Relaxed structures from a DFT study of As at the coincidence interface of Cu(111) with bcc Ta(110)

They can include metastable forms and reference structures, such as a clean host or a free molecule. Learned potentials proposed many of the starting structures, and made any amorphous part.

A periodic cell (AsCu97Ta40), relaxed in r2SCAN with the first 24 atoms held:
138
Lattice="7.5846 4.379 0 -2.5282 8.7579 0 0.9129 1.7468 23.9855" pbc="T T T"
Ta 0.338 3.872 20.048
Ta 3.619 4.77 20.002
Ta 6.896 5.652 20.015
Ta 4.634 7.392 20.05
Ta -0.975 8.268 20.037
Ta 0.043 10.903 19.997
Ta 3.338 11.817 20.033
Ta 1.357 6.507 20.109
Ta 2.33 9.189 20.098
Ta 5.619 10.016 20.083
Cu 1.108 2.26 22.237
Cu 2.27 4.449 22.222
Cu 5.094 4.63 22.236
Cu 1.385 11.192 22.22
Cu 3.554 6.615 22.31
Cu 6.22 6.824 22.319
Cu 0.084 9.008 22.298
Cu 5.026 13.202 22.303
Cu 4.904 8.844 22.408
Cu 3.815 10.988 22.425
Cu 6.289 11.154 22.401
Cu 7.389 9.021 22.455
Cu 1.112 6.769 22.619
Cu 2.482 8.844 22.604
Cu 2.817 2.09 0.333
Cu 0.26 2.045 0.408
Cu 4.073 4.247 0.397
Cu 6.598 4.238 0.387
Cu -0.963 8.672 0.37
Cu 2.815 10.813 0.413
Cu 1.532 4.21 0.497
Cu 5.319 6.421 0.5
Cu 1.54 8.649 0.504
Cu 4.083 8.601 0.512
Cu 5.359 10.839 0.452
Cu -1.022 4.243 0.59
Cu 2.813 6.381 0.551
Cu 0.254 6.462 0.601
Cu 1.571 1.345 2.458
Cu 0.284 3.502 2.548
Cu 2.834 3.518 2.493
Cu 5.359 3.519 2.474
Cu 4.081 5.686 2.548
Cu 6.623 5.701 2.494
Cu 1.55 10.1 2.504
Cu 4.068 10.082 2.521
Cu 5.355 12.287 2.481
Cu -1.012 5.704 2.602
Cu 1.531 5.688 2.582
Cu 0.265 7.916 2.569
Cu 2.79 7.88 2.562
Cu 5.314 7.875 2.588
Cu 0.315 0.601 4.539
Cu 1.576 2.794 4.556
Cu 4.1 2.789 4.552
Cu 0.266 4.968 4.627
Cu 2.813 4.976 4.591
Cu 5.362 4.976 4.553
Cu -0.998 7.159 4.633
Cu 1.522 7.152 4.634
Cu 4.05 7.152 4.625
Cu 6.607 7.161 4.588
Cu 2.802 9.335 4.596
Cu 5.307 9.338 4.643
Cu 0.291 9.363 4.591
Cu 4.09 11.534 4.555
Cu 0.333 2.076 6.576
Cu 2.838 2.055 6.631
Cu 4.082 4.245 6.593
Cu 6.639 4.215 6.564
Cu 1.549 4.259 6.641
Cu 5.328 6.45 6.616
Cu 2.829 10.774 6.615
Cu 0.274 6.422 6.719
Cu 2.791 6.427 6.7
Cu -0.953 8.603 6.669
Cu 1.551 8.597 6.687
Cu 4.053 8.595 6.734
Cu 6.59 8.642 6.678
Cu 5.324 10.789 6.714
Cu 2.817 3.559 8.647
As 6.652 5.698 8.584
Cu 2.825 12.196 8.586
Cu 0.323 3.56 8.707
Cu 4.07 5.732 8.703
Cu 1.558 10.038 8.691
Cu -0.959 10.103 8.699
Cu -0.96 5.711 8.811
Cu 1.562 5.702 8.812
Cu 0.293 7.885 8.791
Cu 5.359 7.935 8.8
Cu 4.058 10.029 8.835
Cu 5.338 12.214 8.77
Cu 2.813 7.854 8.876
Cu 5.434 4.883 10.579
Cu 1.537 11.586 10.579
Cu 1.664 2.864 10.808
Cu 6.749 7.052 10.775
Cu 0.206 9.456 10.766
Cu 0.338 4.874 10.89
Cu 3.013 5.082 10.89
Cu -0.996 7.242 10.889
Cu 3.942 11.418 10.926
Cu 5.332 13.665 10.853
Cu 1.466 7.06 10.978
Cu 4.281 7.259 10.99
Cu 2.634 9.256 10.989
Cu 5.456 9.427 10.951
Ta 0.958 1.713 13.119
Ta 5.235 5.236 13.08
Ta 1.737 11.305 13.089
Ta 1.941 4.336 13.154
Ta -0.313 6.081 13.186
Ta 2.952 6.951 13.207
Ta 6.248 7.868 13.155
Ta 0.719 8.675 13.165
Ta 4.004 9.576 13.2
Ta 5.017 12.212 13.163
Ta 0.324 3.896 15.442
Ta 3.613 4.761 15.41
Ta 6.892 5.654 15.4
Ta -0.946 8.269 15.446
Ta 0.077 10.89 15.399
Ta 3.354 11.779 15.422
Ta 1.333 6.518 15.485
Ta 4.612 7.393 15.468
Ta 2.347 9.148 15.476
Ta 5.625 10.023 15.479
Ta 0.957 1.706 17.72
Ta 1.968 4.337 17.737
Ta 5.246 5.211 17.718
Ta 1.704 11.339 17.722
Ta -0.312 6.076 17.802
Ta 2.969 6.969 17.789
Ta 6.259 7.831 17.765
Ta 0.698 8.708 17.776
Ta 3.98 9.597 17.797
Ta 4.997 12.219 17.751

A slab (AsCu98Ta40), relaxed in r2SCAN with the first 24 atoms held:
139
Lattice="7.5846 4.379 0 -2.5282 8.7579 0 0 0 34.55" pbc="T T F"
Ta 2.571 2.145 13.294
Ta 0.338 3.872 13.345
Ta 3.619 4.77 13.299
Ta 6.896 5.652 13.312
Ta 4.634 7.392 13.348
Ta -0.975 8.268 13.334
Ta 3.338 11.817 13.331
Ta 1.357 6.507 13.406
Ta 2.33 9.189 13.396
Ta 5.619 10.016 13.38
Cu 1.108 2.26 15.534
Cu 3.913 2.434 15.518
Cu 2.27 4.449 15.52
Cu 5.094 4.63 15.534
Cu 7.554 4.444 15.601
Cu 3.554 6.615 15.607
Cu 6.22 6.824 15.617
Cu 0.084 9.008 15.596
Cu -1.296 6.775 15.698
Cu 4.904 8.844 15.705
Cu 3.815 10.988 15.722
Cu -0.196 4.642 15.753
Cu 1.112 6.769 15.916
Cu 2.482 8.844 15.901
As 6.89 5.651 4.669
Ta 6.254 7.818 6.417
Ta 5.001 12.237 6.416
Ta 1.049 1.742 6.456
Ta 4.221 2.529 6.518
Ta 1.975 4.389 6.519
Ta 5.148 5.177 6.457
Ta -0.337 6.081 6.47
Ta 2.958 6.996 6.523
Ta 0.71 8.679 6.521
Ta 4.007 9.595 6.471
Ta 2.603 2.142 8.735
Ta 0.305 3.908 8.706
Ta 3.592 4.776 8.736
Ta 6.891 5.65 8.686
Ta 1.316 6.525 8.742
Ta 4.616 7.413 8.72
Ta -0.947 8.262 8.718
Ta 2.353 9.151 8.739
Ta 5.627 10.027 8.706
Ta 3.364 11.769 8.702
Ta 0.955 1.703 11.018
Ta 4.24 2.579 11.033
Ta 1.954 4.342 11.036
Ta 5.241 5.216 11.021
Ta 5 12.222 11.05
Ta -0.321 6.074 11.086
Ta 2.97 6.977 11.075
Ta 6.255 7.831 11.06
Ta 0.698 8.7 11.073
Ta 3.991 9.6 11.079
Cu 3.726 3.844 17.624
Cu -0.076 1.615 17.683
Cu 2.477 1.669 17.66
Cu 1.169 3.799 17.704
Cu 6.256 3.813 17.702
Cu 4.982 6.001 17.691
Cu -1.31 8.218 17.736
Cu 2.443 5.965 17.789
Cu 3.728 8.139 17.84
Cu 6.231 8.173 17.793
Cu 2.458 10.407 17.786
Cu 5.001 10.359 17.796
Cu -0.106 5.995 17.875
Cu 1.171 8.217 17.881
Cu 1.206 0.914 19.778
Cu -0.06 3.079 19.809
Cu 2.473 3.102 19.763
Cu 4.988 3.107 19.794
Cu 3.735 5.273 19.797
Cu 6.262 5.281 19.782
Cu 1.183 9.68 19.844
Cu 3.71 9.65 19.847
Cu 4.984 11.851 19.806
Cu -1.353 5.256 19.877
Cu 1.192 5.259 19.851
Cu 2.447 7.449 19.873
Cu 4.989 7.444 19.852
Cu -0.092 7.467 19.877
Cu 1.206 2.369 21.862
Cu 3.725 2.378 21.875
Cu -0.073 4.544 21.907
Cu 2.466 4.551 21.879
Cu 4.996 4.56 21.869
Cu 7.522 4.559 21.863
Cu -1.351 6.738 21.908
Cu 1.183 6.734 21.918
Cu 3.72 6.733 21.903
Cu 6.258 6.738 21.887
Cu -0.077 8.939 21.896
Cu 2.447 8.93 21.907
Cu 4.972 8.921 21.913
Cu 3.718 11.126 21.881
Cu -0.062 1.63 23.941
Cu 2.461 1.634 23.947
Cu 3.728 3.822 23.946
Cu 6.255 3.822 23.941
Cu 1.198 3.817 23.95
Cu -0.079 6.003 23.969
Cu 2.455 6.002 23.962
Cu 4.99 6.006 23.954
Cu -1.337 8.199 23.955
Cu 1.186 8.196 23.967
Cu 3.714 8.192 23.967
Cu 6.247 8.193 23.963
Cu 2.456 10.39 23.954
Cu 4.977 10.384 23.963
Cu 1.194 0.904 26.009
Cu -0.071 3.091 26.011
Cu 2.46 3.094 26.009
Cu 4.987 3.094 26.008
Cu -1.342 5.278 26.022
Cu 1.189 5.279 26.018
Cu 3.721 5.282 26.014
Cu 6.253 5.282 26.006
Cu -0.077 7.469 26.022
Cu 2.451 7.468 26.022
Cu 4.981 7.468 26.019
Cu 1.191 9.661 26.015
Cu 3.715 9.658 26.019
Cu 4.982 11.85 26.013
Cu 1.193 2.366 28.051
Cu 3.72 2.366 28.053
Cu -0.075 4.553 28.059
Cu 2.456 4.554 28.055
Cu 4.985 4.555 28.051
Cu 7.513 4.555 28.051
Cu -1.34 6.743 28.061
Cu 1.188 6.742 28.063
Cu 3.718 6.742 28.06
Cu 6.248 6.743 28.053
Cu -0.074 8.934 28.058
Cu 2.452 8.933 28.061
Cu 4.98 8.932 28.062
Cu 3.718 11.123 28.056

A slab (AsCu97Ta40), relaxed in r2SCAN with the first 24 atoms held:
138
Lattice="7.5846 4.379 0 -2.5282 8.7579 0 0 0 34.55" pbc="T T F"
Ta 2.571 2.145 13.294
Ta 0.338 3.872 13.345
Ta 3.619 4.77 13.299
Ta 6.896 5.652 13.312
Ta 4.634 7.392 13.348
Ta -0.975 8.268 13.334
Ta 3.338 11.817 13.331
Ta 1.357 6.507 13.406
Ta 2.33 9.189 13.396
Ta 5.619 10.016 13.38
Cu 1.108 2.26 15.534
Cu 3.913 2.434 15.518
Cu 2.27 4.449 15.52
Cu 5.094 4.63 15.534
Cu 7.554 4.444 15.601
Cu 3.554 6.615 15.607
Cu 6.22 6.824 15.617
Cu 0.084 9.008 15.596
Cu -1.296 6.775 15.698
Cu 4.904 8.844 15.705
Cu 3.815 10.988 15.722
Cu -0.196 4.642 15.753
Cu 1.112 6.769 15.916
Cu 2.482 8.844 15.901
Ta 0.952 1.708 6.494
Ta 4.238 2.573 6.498
Ta 1.96 4.338 6.499
Ta 5.246 5.204 6.495
Ta -0.318 6.084 6.51
Ta 2.973 6.964 6.509
Ta 6.255 7.835 6.503
Ta 0.696 8.707 6.508
Ta 3.99 9.587 6.511
Ta 5.001 12.214 6.501
Ta 2.593 2.142 8.711
Ta 0.314 3.898 8.725
Ta 3.603 4.772 8.712
Ta 6.891 5.647 8.712
Ta 1.328 6.523 8.745
Ta 4.613 7.401 8.734
Ta -0.943 8.27 8.732
Ta 2.343 9.148 8.743
Ta 5.628 10.025 8.745
Ta 3.356 11.774 8.722
Ta 0.955 1.705 11.03
Ta 4.232 2.577 11.037
Ta 1.963 4.341 11.039
Ta 5.241 5.211 11.033
Ta -0.311 6.075 11.095
Ta 2.967 6.973 11.077
Ta 6.253 7.835 11.065
Ta 0.702 8.704 11.076
Ta 3.982 9.597 11.086
Ta 5.002 12.216 11.054
Cu 3.725 3.842 17.629
Cu -0.078 1.613 17.683
Cu 2.478 1.67 17.663
Cu 1.17 3.796 17.705
Cu 6.254 3.814 17.704
Cu 4.98 5.999 17.691
Cu -1.308 8.219 17.735
Cu 2.445 5.963 17.791
Cu 3.729 8.138 17.84
Cu 6.231 8.17 17.793
Cu 2.458 10.406 17.787
Cu 5 10.357 17.796
Cu -0.105 5.994 17.874
Cu 1.175 8.217 17.88
Cu 1.206 0.915 19.778
Cu -0.061 3.076 19.809
Cu 2.471 3.102 19.769
Cu 4.986 3.106 19.796
Cu 1.19 5.259 19.85
Cu 3.735 5.272 19.803
Cu 6.26 5.282 19.784
Cu 3.708 9.647 19.847
Cu 1.185 9.68 19.844
Cu 4.983 11.852 19.802
Cu -1.354 5.255 19.872
Cu 2.45 7.449 19.873
Cu 4.99 7.443 19.852
Cu -0.091 7.468 19.872
Cu 1.205 2.365 21.866
Cu 3.723 2.374 21.878
Cu -0.077 4.54 21.903
Cu 2.463 4.551 21.883
Cu 4.997 4.555 21.877
Cu 7.518 4.558 21.861
Cu -1.351 6.737 21.897
Cu 1.181 6.734 21.913
Cu 3.721 6.73 21.907
Cu 6.256 6.738 21.894
Cu -0.078 8.937 21.892
Cu 2.444 8.927 21.914
Cu 4.97 8.917 21.91
Cu 3.716 11.121 21.878
Cu -0.066 1.635 23.945
Cu 2.458 1.636 23.948
Cu 1.193 3.818 23.95
Cu 3.725 3.825 23.95
Cu 6.257 3.82 23.948
Cu -1.341 8.202 23.944
Cu -0.082 6.005 23.959
Cu 2.452 6.008 23.959
Cu 4.99 6.01 23.961
Cu 1.176 8.196 23.975
Cu 3.71 8.193 23.968
Cu 6.242 8.202 23.973
Cu 2.45 10.393 23.956
Cu 4.974 10.385 23.951
Cu 1.191 0.913 26.001
Cu -0.077 3.099 26.015
Cu 2.463 3.094 26.005
Cu 4.993 3.09 26.012
Cu -1.345 5.293 26.022
Cu 1.195 5.271 26.009
Cu 3.723 5.285 26.008
Cu 6.256 5.272 26.01
Cu -0.092 7.461 26.024
Cu 2.438 7.463 26.025
Cu 4.981 7.474 26.024
Cu 1.179 9.655 26.02
Cu 3.709 9.654 26.008
Cu 4.994 11.842 26.008
Cu 1.193 2.378 28.043
Cu 4.978 4.548 28.042
Cu 2.464 4.551 28.045
Cu 6.248 6.724 28.048
Cu 2.451 8.925 28.049
Cu 3.723 2.353 28.051
Cu -0.068 4.539 28.076
Cu 7.506 4.564 28.066
Cu 1.2 6.734 28.082
Cu 3.715 6.743 28.058
Cu -0.075 8.949 28.074
Cu 4.974 8.91 28.079
Cu 3.704 11.114 28.069
As -1.342 6.741 28.294

A slab (AsCu97Ta40), relaxed in r2SCAN with the first 24 atoms held:
138
Lattice="7.5846 4.379 0 -2.5282 8.7579 0 0 0 34.55" pbc="T T F"
Ta 2.571 2.145 13.294
Ta 0.338 3.872 13.345
Ta 3.619 4.77 13.299
Ta 6.896 5.652 13.312
Ta 4.634 7.392 13.348
Ta -0.975 8.268 13.334
Ta 3.338 11.817 13.331
Ta 1.357 6.507 13.406
Ta 2.33 9.189 13.396
Ta 5.619 10.016 13.38
Cu 1.108 2.26 15.534
Cu 3.913 2.434 15.518
Cu 2.27 4.449 15.52
Cu 5.094 4.63 15.534
Cu 7.554 4.444 15.601
Cu 3.554 6.615 15.607
Cu 6.22 6.824 15.617
Cu 0.084 9.008 15.596
Cu -1.296 6.775 15.698
Cu 4.904 8.844 15.705
Cu 3.815 10.988 15.722
Cu -0.196 4.642 15.753
Cu 1.112 6.769 15.916
Cu 2.482 8.844 15.901
As 5.626 10.027 4.688
Ta 6.255 7.853 6.416
Ta 4.998 12.203 6.416
Ta 0.933 1.707 6.452
Ta 4.219 2.607 6.512
Ta 1.976 4.311 6.513
Ta 5.263 5.212 6.453
Ta -0.217 6.12 6.476
Ta 2.958 6.918 6.527
Ta 0.709 8.757 6.525
Ta 3.885 9.555 6.476
Ta 2.583 2.143 8.709
Ta 0.308 3.889 8.711
Ta 3.612 4.775 8.71
Ta 6.89 5.649 8.672
Ta 4.619 7.395 8.716
Ta -0.952 8.279 8.713
Ta 5.626 10.026 8.72
Ta 3.359 11.788 8.707
Ta 1.334 6.524 8.767
Ta 2.334 9.151 8.765
Ta 0.945 1.702 11.022
Ta 4.235 2.584 11.034
Ta 1.958 4.337 11.037
Ta 5.251 5.216 11.025
Ta -0.311 6.074 11.083
Ta 2.974 6.973 11.071
Ta 6.25 7.841 11.06
Ta 0.694 8.704 11.07
Ta 3.981 9.6 11.075
Ta 5.004 12.212 11.05
Cu 3.727 3.844 17.625
Cu -0.076 1.617 17.683
Cu 2.476 1.67 17.66
Cu 1.169 3.8 17.703
Cu 6.256 3.814 17.703
Cu 4.982 6.003 17.691
Cu -1.311 8.22 17.736
Cu 2.443 5.965 17.79
Cu 3.727 8.14 17.842
Cu 6.23 8.175 17.794
Cu 2.457 10.407 17.786
Cu 4.999 10.359 17.797
Cu -0.107 5.996 17.874
Cu 1.17 8.217 17.881
Cu 1.205 0.915 19.779
Cu -0.061 3.082 19.808
Cu 2.473 3.104 19.76
Cu 4.988 3.109 19.794
Cu 3.736 5.275 19.796
Cu 6.264 5.284 19.781
Cu 1.182 9.68 19.844
Cu 3.708 9.652 19.848
Cu 4.984 11.852 19.809
Cu -1.355 5.26 19.88
Cu 1.19 5.261 19.851
Cu 2.446 7.45 19.874
Cu 4.989 7.447 19.852
Cu -0.093 7.468 19.878
Cu 1.207 2.373 21.858
Cu 3.726 2.377 21.873
Cu -0.074 4.548 21.908
Cu 2.468 4.552 21.873
Cu 4.999 4.561 21.866
Cu 7.523 4.56 21.866
Cu -1.351 6.741 21.916
Cu 1.18 6.733 21.92
Cu 3.72 6.734 21.902
Cu 6.26 6.743 21.885
Cu -0.079 8.939 21.896
Cu 2.444 8.929 21.908
Cu 4.97 8.925 21.915
Cu 3.719 11.126 21.885
Cu -0.06 1.635 23.938
Cu 2.459 1.636 23.941
Cu 1.2 3.821 23.946
Cu 3.732 3.825 23.938
Cu 6.259 3.821 23.941
Cu 4.994 6.01 23.948
Cu -0.084 6.007 23.982
Cu 2.454 6.002 23.957
Cu -1.338 8.198 23.966
Cu 1.179 8.193 23.966
Cu 3.71 8.193 23.966
Cu 6.245 8.202 23.963
Cu 2.454 10.388 23.952
Cu 4.978 10.387 23.974
Cu 1.195 0.9 26.007
Cu -0.072 3.096 25.997
Cu 2.463 3.098 25.997
Cu 4.99 3.097 25.996
Cu 1.181 5.287 26.016
Cu 3.723 5.286 26.003
Cu 6.253 5.281 25.994
Cu 2.447 7.472 26.01
Cu 4.985 7.472 26.01
Cu 1.191 9.659 26.002
Cu 3.724 9.665 26.018
Cu 5.001 11.843 26.047
Cu -1.342 5.306 26.059
Cu -0.099 7.461 26.06
Cu 1.198 2.365 28.048
Cu 3.719 2.377 28.049
Cu -0.058 4.533 28.026
Cu 2.459 4.556 28.047
Cu 4.989 4.556 28.042
Cu 7.503 4.581 28.018
Cu 1.215 6.744 28.03
Cu 4.967 8.913 28.032
Cu -0.059 8.96 28.026
Cu 3.697 11.123 28.023
Cu 3.724 6.737 28.058
Cu 6.246 6.752 28.051
Cu 2.452 8.934 28.057
